At the GFN1-xTB (tight binding) level, Pd (Fm-3m) (+1.5% biaxial strain in the (111) plane) shows an energy relative to the unstrained cell of 2.502 meV/atom and a mean in-plane stress, positive in tension of 1.878 GPa.
According to DFT-r2SCAN, fluorite-type SrCl2 (Fm-3m) (+2.4% biaxial strain in the (111) plane) has an energy relative to the unstrained cell of 3.915 meV/atom and a mean in-plane stress, positive in tension of 1.021 GPa.
At the rev-vdW-DF2 level, cesium silver bismuth chloride double perovskite (Fm3̄m, #225) ((001) biaxial strain, ε = -2.4%) shows an energy relative to the unstrained cell of 6.931 meV/atom and a mean in-plane stress, positive in tension of -1.571 GPa.
At the DFT-PBEsol level, CuPt-ordered In₀.₅Al₀.₅P (-1% [0001] uniaxial strain) shows an energy relative to the unstrained cell of 0.926 meV/atom and a uniaxial stress, positive in tension of -1.249 GPa.
According to PET-OMat-S+D3(BJ) (machine-learned potential), rutile germania (P4₂/mnm, #136) (sheared by +6.75% between the [001] and [110] axes) has an energy relative to the unstrained cell of 18.95 meV/atom and a shear stress of 9.342 GPa.
At the r2SCAN+D3(BJ) level, zirconium trisulfide (ZrS₃) (P2₁/m, #11) (-1.5% [010] uniaxial strain) shows an energy relative to the unstrained cell of 2.223 meV/atom and a uniaxial stress, positive in tension of -2.306 GPa.
At the optPBE-vdW level, black phosphorus (P) (sheared by +4.5% between the [100] and [001] axes) shows an energy relative to the unstrained cell of 6.776 meV/atom and a shear stress of 2.324 GPa.
At the DFT-PBEsol level, Nb1 Rb3 Se1 Te3 (R3m, #160) ((0001) biaxial strain, ε = -2.4%) shows an energy relative to the unstrained cell of 2.772 meV/atom and a mean in-plane stress, positive in tension of -0.460 GPa.
According to rigid-ion Morse (force field), Mg4ZnO5 (I4/m) (+1.5% biaxial strain in the (100) plane) has an energy relative to the unstrained cell of 4.187 meV/atom and a mean in-plane stress, positive in tension of 4.581 GPa.
According to mBEEF, InAlSb2 (P-4m2) (+2% biaxial strain in the (001) plane) has an energy relative to the unstrained cell of 5.435 meV/atom and a mean in-plane stress, positive in tension of 1.368 GPa.
At the BEEF-vdW level, rhombohedral BTO (+1.5% [112̄0] uniaxial strain) shows an energy relative to the unstrained cell of 0.425 meV/atom and a uniaxial stress, positive in tension of 0.627 GPa.
According to SevenNet-l3i5 (machine-learned potential), Ge2 Ni1 Pt1 Ti2 (R3m, #160) (+2% [0001] uniaxial strain) has an energy relative to the unstrained cell of 2.908 meV/atom and a uniaxial stress, positive in tension of 2.860 GPa.